Computed values

## NbFeRuPt (space group Pmmm)
DFT (r2SCAN) results
NN Fe–Pt separation: 2.67 angstrom
NN Nb–Ru separation: 2.67 angstrom

## Y₂RuIr (space group P4/mmm, tetragonal)
DFT (r2SCAN) results
density of states at the Fermi energy including spin-orbit interaction: 0.44 per eV per atom
E_coh (SOC): 5.76 eV atom⁻¹

## MnPtCu2 (space group P4/mmm)
DFT (r2SCAN) results
absolute value of the spin moment μS at the Mn site (SOC included): 4.06 μB
absolute value of the spin moment μS at the Pt site (SOC included): 0.24 μB
net spin moment with SOC: 4.66 μB per formula unit

## Cs₂TeI₂Br₄ (space group I4/mmm, tetragonal)
r2SCAN+rVV10 results
conduction-band effective mass: 0.37 m_0